Computed values

DFT (LDA) predicts that Ni2Ge (P63/mmc) (+2% biaxial strain in the (0001) plane, other dimensions held) has a lowest zone-center optical phonon frequency (negative if imaginary) of 81.40 cm^-1.

DFT-PBEsol gives CaBiSe3 (C2/m, no. 12) (with the lattice vectors of BaBiSe3) a lowest zone-center optical phonon frequency (negative if imaginary) of -37.11 cm^-1.